Calculated properties

ωB97M-V with measured sublimation enthalpies run on reaction Co(EtCp)2(g) + 4 chd(g) → Co(s) + 19/3 C6H6(g) + 6 H2(g), chd: 1,3-cyclohexadiene (remark: this method missed its lab check) finished: reaction enthalpy at 298 K = -1.19 eV
ωB97X-D3(BJ) run on gaseous Fe(cod), name: (1,5-cyclooctadiene)iron finished: minimum Fe–C distance between central atom and ligand = 2.018 Å, longest Fe–C distance from the central atom to a ligand = 2.023 Å
ωB97M-V//r2SCAN+rVV10 run on adsorbed (CH3)3In on a bare InAs(110) surface, coverage 0.64 per nm², intact (remark: the same calculation in r2SCAN+rVV10 missed its lab check; partly dissociated, with a bond stretched by over 18%; at best metastable, as a reacted form is lower in r2SCAN+rVV10) finished: adsorption energy (negative if bound) = -1.29 eV
ωB97M-V/C-PCM//B3LYP-D4 run on H2PO4⁻-mediated Si–N bond breaking in the Si(NH2)2(OH)-N(SiH3)2 cluster model of silicon nitride in water, 3 further explicit waters, etchant at 1 mol/L, associative path (remark: this method missed its lab check) finished: Gibbs free energy of the reactant complex relative to the separated reactants at 25 °C = 4.0 kJ/mol, free energy of the Si–O bond-forming transition state TS1 relative to the isolated reactants at 25 °C = 51.4 kJ/mol, relative free energy ΔG of the adduct IM1 at 25 °C (separated reactants taken as zero) = 43.9 kJ/mol, ΔG(separated reactants → TS2) at 25 °C (H transfer) = 50.4 kJ/mol, second-intermediate free energy referenced to the free reactants (adduct, 25 °C) = -8.8 kJ/mol, ΔG(TS3, H transfer) vs. separated reactants at 25 °C = 20.4 kJ/mol
rev-vdW-DF2 with spin-orbit coupling run on 6-layer stack of BN in Ab Bc Ab Ca Bc Ca stacking, sites lettered from the bottom, anions in capitals (remark: not checked against measurements) finished: calculated energy band gap = 4.03 eV
r²SCAN run on InGaZnO4 (P2/m, no. 10), complex of an oxygen interstitial and an aluminum dopant on a zinc site (O_i–Al_Zn), with its cations ordered, net spin 1 μB at charge 0 and 0 μB at charge -1 (remark: one charge is never the lowest (negative U); such barriers missed their lab check, and real ones can be far lower) finished: ΔEb for electron capture, q = 0 (classical, from potential energy curves along the configuration coordinate) = 0.06 eV, nonradiative electron capture barrier in the Marcus approximation, charge state 0 before capture = 0.03 eV, Marcus-theory energy barrier to hole capture, initial charge -1 = 0.01 eV
PBEsol run on a 5-atom Zn cluster on Ru(0001), with a quarter layer of O in hcp hollows (2×2), lowest form found, unreacted with the surface (remark: the same calculation in r2SCAN+rVV10 missed its lab check; a larger cell may hold a lower, longer shape; rests on an intact structure that is metastable against reacting with the surface) finished: binding energy per atom relative to isolated adatoms (positive = bound) = 0.21 eV, detachment energy of one atom to an isolated adatom = 0.34 eV, energy per atom relative to the bulk metal = -0.06 eV, Eb = (E_slab + n E_atom − E_cluster/slab)/n = 1.64 eV, fragmentation energy into adsorbed clusters of 3 and 2 atoms = 0.38 eV
HSE06 on r2SCAN+rVV10 geometries run on lutetium-doped ZrO2 in the polar Pca2_1 phase, Lu on 6.25% of cation sites with compensating V_O on 1.56% of O sites, clamped to the polar phase's (111) plane at +2% biaxial strain, in its own lowest orientation, one quasi-random Zr30Lu2O63 cell (remark: not checked against measurements) finished: calculated energy band gap (counting any defect levels) = 4.94 eV
G0W0@ωB97X-D3(BJ)//ωB97X-D3(BJ) run on gaseous SeCl(NH2), name: amidochloroselenium (remark: not checked against measurements) finished: binding energy of occupied level 8 counted down from the HOMO, degenerate levels counted once = 21.5 eV, binding energy of occupied level 9 counted down from the HOMO, degenerate levels counted once = 25.4 eV, binding energy of occupied level 10 counted down from the HOMO, degenerate levels counted once = 28.3 eV
harmonic transition-state theory on optB88-vdW//rev-vdW-DF2 run on formation of CHOH* and O* from HCOOH* on the Ir(111) slab with EtCp preadsorbed at a surface density of 1.2 nm⁻², 1.61 nm² cell (remark: the same calculation in rev-vdW-DF2 missed its lab check on clean surfaces' barriers) finished: 200 °C forward rate constant, log10(k/s⁻¹) = 4.0, 300 °C forward rate constant, log10(k/s⁻¹) = 5.4, 400 °C forward rate constant, log10(k/s⁻¹) = 6.4, 300 °C reverse rate constant per site at unit coverages, log10(k/s⁻¹) = 7.5
r2SCAN+rVV10 with HSE06 band edges run on Mg3CdTe4 (P-43m, no. 215), palladium dopant on a cadmium site (Pd_Cd), an ordered alloy (remark: such peaks were too low in GaN) finished: photoluminescence peak energy for radiative recombination of a valence-band hole with the defect in charge state -1 = 1.18 eV
HSE06 run on HfZrO4 (Pc, no. 7), carbon dopant on an oxygen site (C_O), on the O site with 2 Hf + 2 Zr neighbours at a mean 2.19 Å, net spin 1 μB at charge +3 and 0 μB at charge +2 (remark: it has rearranged away from the named sites; the host also self-traps holes; such energies were too low in their lab check) finished: vertical emission energy for recombination of a valence band hole with the defect in charge state +2 = 1.79 eV, vertical absorption energy for exciting a valence band electron to the defect at charge +3 = 4.05 eV
RPBE on rescaled r2SCAN geometries run on TaAs (I41md), free-standing 1.17 nm thick (001) film, 8 atomic layers, unlike faces with the top one Ta-terminated, with 8.4 O atoms/nm² adsorbed in an ordered layer on the top face, 300 K, current along the more conductive in-plane <100> axis (remark: not checked against measurements) finished: ballistic conductance per unit width = 4.61 G₀/nm, Sharvin conductance per unit cross section GSh/A = 0.302 ×10¹⁵ S/m², bulk-normalized ballistic conductance per area = 7.46, conductivity relative to bulk at the same constant relaxation time = 7.30
ωB97M-V/C-PCM//B3LYP-D4 with no outer waters and a literature proton hydration energy run on aqueous [WOF3(OH)(H2O)]⁻/[WF3(OH)3]²⁻ couple (remark: the same calculation in ωB97M-V/SMD missed its lab check) finished: standard electrode potential vs SHE = -1.51 V
PBEsol ΔSCF on r2SCAN geometries run on AlN, complex of a vacancy on the nitrogen sublattice and a calcium dopant on an aluminum site (V_N–Ca_Al), charge 0, atom: Ca with 4 N at 2.20 to 2.89 Å, part of the defect (remark: such values missed their lab check, which had only other elements) finished: Ca 2p core-level binding energy shift relative to substitutional Ca on the Al site in charge state -1 = 0.97 eV
r²SCAN run on amorphous In-Ga-Zn oxide (In:Ga:Zn = 1:3:2), O atom (bonded to 1 Ga and 2 Zn; 3.27 Å from the defect) at an O vacancy with one H 2.1 Å away (charge -1; as H on metal; the missing O was bonded to 1 In, 1 Ga and 1 Zn; the metals nearest to the vacant site are Zn at 1.5 Å, Ga at 1.6 Å, In at 2.4 Å, Ga at 3.1 Å and Zn at 3.3 Å) (remark: not checked against measurements; a learned potential made the glass; the structure isn't a minimum in HSE06; metals trap two of the electrons, and in HSE06 such forms are almost never as stable as charge +1; without the cell's charged background, about 0.2 eV higher per unit of positive charge; with the core hole its sign may differ) finished: O 1s binding energy shift in the initial-state approximation, relative to the O mean in the pristine film = -0.21 eV, initial-state O 1s core-level shift (CLS) from the same atom's binding energy in the pristine structure = -0.02 eV
DD-r2SCAN run on GaN, complex of a calcium dopant on a gallium site and a calcium dopant on a gallium site (Ca_Ga–Ca_Ga), in its lowest form at each charge (remark: the pair may not be bound; not checked against measurements) finished: double acceptor level (−/2−) above Ev = 1.58 eV, pressure coefficient of the (-1/-2) transition level relative to the valence band maximum = 3 meV/GPa, shift per unit pressure of the (-1/-2) trap depth measured from the conduction band edge, EC − ET = 35 meV/GPa
binary-encounter-Bethe (BEB) theory on G0W0 levels//ωB97X-D3(BJ) run on gaseous SnH2(PMe3), name: dihydrido(trimethylphosphine)tin (remark: not checked against measurements) finished: kiz (Maxwellian, Te = 2 eV) = 1.6e-15 m³/s, kiz (Maxwellian, Te = 3 eV) = 8.8e-15 m³/s, kiz (Maxwellian, Te = 5 eV) = 4.2e-14 m³/s, kiz (Maxwellian, Te = 10 eV) = 1.7e-13 m³/s
DD-RSH-CAM run on Al8SbAs7 (F-43m, no. 216), tantalum interstitial (Ta_i), an ordered alloy (remark: a lower state may be missing; this method missed its lab check on levels) finished: ZPL (h⁺ capture at q = +1) = 0.96 eV, relaxation energy E_rel (hole capture, initial charge +1) = 0.15 eV, mean phonon energy ħω for hole capture at q = +1 = 40 meV, Huang–Rhys factor (lower bound) for hole capture in the +1 charge state = 3.7, classical hole capture barrier from the configuration coordinate diagram (initial charge +1) = 1.11 eV, photoluminescence peak energy for radiative recombination of a valence-band hole with the defect in charge state +1 = 0.81 eV
r²SCAN run on ZnO, complex of a silicon dopant on a zinc site and a silver dopant on a zinc site (Si_Zn–Ag_Zn), charge +2, C1 symmetry, local vibrational mode: the highest of 4, mainly a stretch of O-Si (remark: its lab check passed, but had no case like this) finished: harmonic vibrational frequency shift on substituting ³⁰Si for the defect's ²⁸Si = -12.4 cm⁻¹, ¹⁶O → ¹⁸O isotope shift of the harmonic frequency for an O atom 1.63 Å from the defect Si atom = -25.8 cm⁻¹
rev-vdW-DF2//r2SCAN+rVV10 run on HfO2(-111) (monoclinic, chlorinated surface, 9.2 Cl/nm²), reaction Hf(OiPr)3* + Cl* → Hf vacancy + HfCl(OiPr)3(g) at a top Hf atom (originally bonded to 4 O and 3 Cl), 1.31 nm² cell (remark: not checked against measurements; includes the strain of a crowded layer; may include a rearrangement of the surface) finished: etch product desorption energy = 2.02 eV
rev-vdW-DF2//r2SCAN+rVV10 run on amorphous SiO2 with 4.1 OH per nm², reaction O-H* + O-Si(OH)3* → (O)2Si(OH)2* + H2O (condensation; following O-H* + SiCl4 → O-SiCl3* + HCl and then O-SiCl3* + H2O → O-SiCl2(OH)* + HCl and then O-SiCl2(OH)* + H2O → O-SiCl(OH)2* + HCl and then O-SiCl(OH)2* + H2O → O-Si(OH)3* + HCl; the grafted Si is bonded to one O of the surface), 1.45 nm² cell (remark: not checked against measurements; one patch of a glass that a learned potential made) finished: Ea = 1.00 eV, activation barrier for the reverse reaction, starting from the adsorbed products = 0.74 eV
HSE06 run on ZrSiO4 (I41/amd), Cr on Si's site (remark: this method missed its lab check) finished: maximum stable charge state = 2 e, lowest stable charge state = -2 e
PBE0-D3(BJ)//ωB97X-D3(BJ) run on product complex of the gas-phase protolysis Rh(C2H4)2(acac) + HI → Rh(C2H4)2I + Hacac, singlet; Hacac: acetylacetone (enol), acac: acetylacetonate (remark: not checked against measurements) finished: enthalpy relative to the separated reactants at 298 K = -71.6 kJ/mol
rev-vdW-DF2 run on CH3C adlayer on the Al-terminated NiAl (100) facet, 1.0 nm² cell (remark: not checked against measurements) finished: integral formation energy per adsorbate at 1.0 nm⁻², CH4(g)/H2(g) references = 1.39 eV, integral formation energy per adsorbate at 2.0 nm⁻², CH4(g)/H2(g) references = 1.42 eV, integral formation energy per adsorbate at 3.0 nm⁻², CH4(g)/H2(g) references = 1.57 eV, integral formation energy per adsorbate at 4.0 nm⁻², CH4(g)/H2(g) references = 1.77 eV, integral formation energy per adsorbate at 5.0 nm⁻², CH4(g)/H2(g) references = 1.86 eV, integral formation energy per adsorbate at 6.0 nm⁻², CH4(g)/H2(g) references = 1.94 eV
r2SCAN ΔSCF on HSE06 geometries run on a-Al2O3 on a-In3GaZn2O8, added C atom (bonded to 3 O at 1.26 to 1.30 Å; 0.2 Å into the amorphous In3GaZn2O8 from the interface) at C on O's site with added H (charge +7; 0.6 Å into the amorphous In3GaZn2O8 from the interface) in a stack (remark: atoms' shifts narrowly missed their lab check; one small model of the interface; includes a wider rearrangement of the stack; an unsure alignment; atoms move off their sites; a final state kept from drawing electrons into an empty level) finished: C 1s peak position (binding energy, amorphous In3GaZn2O8 VBM at zero, calibrated to one experimental peak) = 289.09 eV
binary-encounter-Bethe (BEB) theory on G0W0 levels//ωB97X-D3(BJ) run on gaseous WO2I2, name: diiododioxotungsten (remark: not checked against measurements) finished: kiz (Maxwellian, Te = 2 eV) = 5e-16 m³/s, kiz (Maxwellian, Te = 3 eV) = 4.2e-15 m³/s, kiz (Maxwellian, Te = 5 eV) = 2.7e-14 m³/s, kiz (Maxwellian, Te = 10 eV) = 1.3e-13 m³/s
a mean-field microkinetic model on rev-vdW-DF2 (worse than guessing on published processes) run on thermal ALD of NiSi on Ni/Si-terminated NiSi(010) (axes b < a < c) from Ni(iPr-amd)2, then SiCl4, then H2, doses: 10 Pa for 2 s then 100 Pa for 10 s then 100 Pa for 10 s, with 5 s purges, iPr-amd: N,N'-diisopropylacetamidinate (remark: this model missed its lab check; growth from the precursor alone may be false; the precursor already loosens a ligand as it lands; the model has no sink for the precursor's carbon, so any that stays limits growth; saturation is unsure, as dense layers rebuild the surface; self-limited growth, off the film's composition, with solid Si3N4 favoured) finished: net GPC (Ni, 300 °C) = 0.84 atoms/nm², net GPC (Si, 300 °C) = 0.38 atoms/nm², net GPC (Ni, 400 °C) = 1.6 atoms/nm², net GPC (Si, 400 °C) = 0.85 atoms/nm²
r2SCAN-D4//ωB97X-D3(BJ) run on the gas-phase dissociation Pd(MeCp)(allyl) → Pd(MeCp) + allyl (remark: not checked against measurements) finished: D_0 = 3.11 eV
r2SCAN+rVV10//rev-vdW-DF2 run on bond-breaking step that turns adsorbed HN(CH3)2 into adsorbed N(CH3)2 plus hydrogen adatom on Al/Ru-terminated RuAl(110) (remark: the same calculation in rev-vdW-DF2 missed its lab check; the slab's lower magnetic state isn't used) finished: energy barrier for the surface reaction from the adsorbed initial state = 1.17 eV, transition-state energy referenced to the vapor-phase reactant = -0.24 eV
ωB97M-V//r2SCAN+rVV10 run on amorphous HfF4, ligand transfer F* + AlH(CH3)2 → H* + AlF(CH3)2, which hands H to a top Hf atom (originally bonded to 6 F), 1.39 nm² cell (remark: not checked against measurements; one site of one small amorphous model) finished: adsorption energy before reaction (negative if bound) = -1.80 eV, ΔE (separated reactants → separated products) = 0.34 eV, reaction energy before product desorption, relative to the separated reactants = -1.52 eV, desorption energy of the gaseous reaction product = 1.86 eV
optB88-vdW on rev-vdW-DF2 geometries run on pristine (111) facet of Al, ordered monolayer of the phosphonic acid C8H19O3P (R-PO(OH)2 → RPO3H* + ½ H2, R = octyl), 4.15 molecules per nm², 2 per cell (remark: not checked against measurements; a thicker slab binds a little more weakly) finished: average reaction energy per adsorbate (uncoated surface and gas as reference, negative = favourable) = -3.50 eV